DFT results

InGaS2Se in Cm, #8 / r²SCAN / formation energy -0.74 eV atom⁻¹